K₃Np₂PuSe₆ [C2/m] by r²SCAN+rVV10 -> magnetisation 0.42 T